{"formula": "orthorhombic RhCuMo2", "sg": "Pmm2", "xc": "PET-OMat-S (machine-learned potential)", "Hill-averaged shear modulus G_H [GPa]": 71.34, "aggregate Young's modulus Y (VRH) [GPa]": 193.3, "ν (Hill average)": 0.355, "polycrystalline longitudinal sound velocity [km s⁻¹]": 5.521, "v_t (polycrystal) [km s⁻¹]": 2.619, "Debye characteristic temperature from elastic data [K]": 361.4}
{"formula": "hexagonal CuAuBa", "sg": "P-6m2", "xc": "DFT-PBEsol", "remark": "without LO-TO splitting", "top zone-centre optical mode [cm⁻¹]": 149}